DFT results

## CeO$_8$SrV$_2$ in I$\bar{4}$m2
DFT (r2SCAN) results
zz component of the Sr electric-field-gradient tensor in its principal axis system: 2.98 ×10²¹ V/m²
η of the EFG at Sr: 0.00
Sr quadrupolar coupling magnitude: 22.0 MHz
highest-frequency Sr NQR line: 3.66 MHz
zz component of the Ce electric-field-gradient tensor in its principal axis system: -3.54 ×10²¹ V/m²
η of the EFG at Ce: 0.00

## Ga$_2$La$_3$Si$_3$ in Cmcm
DFT (r2SCAN) results
zz component of the Ga electric-field-gradient tensor in its principal axis system: -5.01 ×10²¹ V/m²
η of the EFG at Ga: 0.01
Ga quadrupolar coupling magnitude: 20.7 MHz
highest-frequency Ga NQR line: 10.4 MHz

## Hf2NbRu3 in P4/mmm
DFT (r2SCAN) results
zz component of the Hf electric-field-gradient tensor in its principal axis system: -0.43 ×10²¹ V/m²
η of the EFG at Hf: 0.00
Hf quadrupolar coupling magnitude: 35.1 MHz
highest-frequency Hf NQR line: 7.53 MHz
zz component of the Nb electric-field-gradient tensor in its principal axis system: 0.58 ×10²¹ V/m²
η of the EFG at Nb: 0.00

## C$_2$Cs$_2$O$_6$Pt in C2/m
DFT (r2SCAN) results
zz component of the Cs electric-field-gradient tensor in its principal axis system: -2.57 ×10²¹ V/m²
η of the EFG at Cs: 0.14
Cs quadrupolar coupling magnitude: 0.213 MHz
highest-frequency Cs NQR line: 0.046 MHz
zz component of the C electric-field-gradient tensor in its principal axis system: 2.87 ×10²¹ V/m²
η of the EFG at C: 0.45